DFT results

| Formula | Space group | System | Theory | Remark | Result |
|---|---|---|---|---|---|
| monoclinic SnLiBr₃ | #11 | (010) facet, 8.6 Å film | r2SCAN | - | avg. NN distance rNN 2.591 Å; geometric slab thickness excluding atomic radii 7.303 Å; shortest interatomic distance 2.495 Å |
| GaNbHf₂ | - | film with its surfaces parallel to the (110) planes, about 7 Å thick, with In for the outermost Ga | PBEsol | - | density of electronic states g(E) within roughly 0.2 eV on either side of the Fermi level 0.985 states/eV per atom |
| InSe | - | film with its surfaces parallel to the (001) planes, about 9 Å thick, with Ga for the outermost In | r2SCAN | - | density of electronic states g(E) within roughly 0.2 eV on either side of the Fermi level 0.385 states/eV per atom |
| tetragonal CoZrBC | #129 | (100) facet, 10.1 Å film | optB86b-vdW | doubtful: it includes the strain energy of another functional's geometry | surface formation energy 3.19 J m-2 |